amorphous Ga-Zn oxide (Ga:Zn = 1:1), O atom (neighbours Ga at 1.81 Å (which has 4 O), Ga at 1.81 Å (4 O), Zn at 2.07 Å (4 O); 3.29 Å from the defect) at an O vacancy (charge +2; the missing O was bonded to 2 Ga and 1 Zn; nearest metals Ga at 1.6 Å, Ga at 2.0 Å, Zn at 2.0 Å, Zn at 3.0 Å and Zn at 3.4 Å)
functional: r2SCAN with a full core hole
remark: such values missed their lab check; a learned potential made the glass; includes a lasting rearrangement of the glass
shift of the onset of the O K-edge absorption (relative to the same atom without the defect): -0.08 eV
shift of the centroid of the O K-edge absorption (relative to the same atom without the defect): 0.38 eV

amorphous In-Ga-Zn oxide (In:Ga:Zn = 1:3:6), O atom (neighbours Zn at 1.90 Å (which has 4 O), Zn at 1.92 Å (4 O), Zn at 1.96 Å (4 O), Zn at 2.34 Å (4 O); 2.35 Å from the defect) at an O vacancy (charge 0; the missing O was bonded to 1 Ga and 3 Zn; nearest metals Zn at 1.5 Å, Ga at 1.6 Å, Zn at 2.0 Å, Zn at 2.7 Å and Zn at 3.5 Å)
functional: r2SCAN with half a core hole
remark: such values missed their lab check; a learned potential made the glass
shift of the onset of the O K-edge absorption (relative to the same atom without the defect): -0.21 eV
shift of the centroid of the O K-edge absorption (relative to the same atom without the defect): -0.31 eV

underdense amorphous InGaZnO4 of density 4.75 g/cm³, O atom (neighbours Ga at 1.94 Å (which has 4 O), Zn at 2.00 Å (4 O), In at 2.17 Å (5 O), In at 2.25 Å (5 O); 1.8 Å from the defect) at an O vacancy (charge +2; the missing O was bonded to 2 In and 1 Ga; nearest metals Ga at 1.7 Å, In at 2.5 Å, In at 2.7 Å, Zn at 3.1 Å and In at 3.4 Å)
functional: r2SCAN with a full core hole
remark: such values missed their lab check; a learned potential made the glass
shift of the onset of the O K-edge absorption (relative to the same atom without the defect): 0.48 eV
shift of the centroid of the O K-edge absorption (relative to the same atom without the defect): 0.25 eV

amorphous In-Zn oxide (In:Zn = 1:1), O atom (neighbours Zn at 2.02 Å (which has 5 O), In at 2.17 Å (5 O), In at 2.18 Å (5 O), Zn at 2.29 Å (4 O); 2.66 Å from the defect) at an O vacancy (charge 0; the missing O was bonded to 2 In and 2 Zn; nearest metals In at 1.7 Å, In at 2.0 Å, Zn at 2.1 Å, Zn at 2.5 Å and In at 3.6 Å)
functional: LAK with a full core hole on r2SCAN geometries
remark: such values missed their lab check; a learned potential made the glass
shift of the onset of the O K-edge absorption (relative to the same atom without the defect): -0.12 eV
shift of the centroid of the O K-edge absorption (relative to the same atom without the defect): -0.18 eV